Simulation summary

Sr2CaTi2O7 in I4mm; rigid-ion Morse (force field); B<sub>0</sub>: 142 GPa
ordered W<sub>0.5</sub>Mo<sub>0.5</sub>P<sub>1.5</sub>Sb<sub>0.5</sub> in Cm; PET-MAD-S 1.6 (machine-learned potential); B<sub>0</sub>: 149 GPa
Ni<sub>2</sub>CuSn in Pm-3m; PET-OMat-S (machine-learned potential); B<sub>0</sub>: 142 GPa
Cs<sub>2</sub>Ga<sub>2</sub>SO<sub>3</sub> in R-3m; SevenNet-0 (machine-learned potential); B<sub>0</sub>: 57 GPa
ZrSi (zirconium monosilicide) in Cmmm, in the unit cell of TiSi; PBEsol; B<sub>0</sub>: 272 GPa
CdZn<sub>2</sub>Al<sub>2</sub>O<sub>6</sub> in R3m; SevenNet-0 (machine-learned potential); B<sub>0</sub>: 149 GPa
Bi2InGaO6 in P-6m2; MACE-MPA-0 (machine-learned potential); B<sub>0</sub>: 134 GPa
YScN<sub>2</sub> in P4/mmm; PBEsol; B<sub>0</sub>: 186 GPa
Cs2CuBiCl6 in P4/mmm; PET-MAD-S 1.6 (machine-learned potential); B<sub>0</sub>: 30 GPa
KLaSn<sub>2</sub>O<sub>6</sub> in P4/mmm; MACE-MPA-0+D3(BJ) (machine-learned potential); B<sub>0</sub>: 158 GPa
ZrTaSi in Ima2; MACE-MPA-0 (machine-learned potential); B<sub>0</sub>: 161 GPa
CdZnSiTe<sub>4</sub> in Ama2; PET-OMat-S (machine-learned potential); B<sub>0</sub>: 26 GPa
LuAgZnP<sub>2</sub> in P3m1; PET-MAD-S 1.6 (machine-learned potential); B<sub>0</sub>: 91 GPa
Mg<sub>2</sub>Al<sub>5</sub> in C2/m; PET-OMAD-S (machine-learned potential); B<sub>0</sub>: 61 GPa
CuZn<sub>3</sub>O<sub>4</sub> in Cm; MACE-MPA-0 (machine-learned potential); B<sub>0</sub>: 123 GPa
Pb<sub>2</sub>AlTaO<sub>6</sub> in Fm-3m; PBE; B<sub>0</sub>: 172 GPa